{"formula": "Al5Ir4Rh", "sg": "#123", "xc": "PET-OMat-S (machine-learned potential)", "remark": "without LO-TO splitting", "highest Γ-point phonon frequency [1/cm]": 410}
{"formula": "Ge3Si", "sg": "#115", "case": "at 2 GPa", "xc": "DFT (PBEsol)", "cell volume per atom [Å3/atom]": 21.6}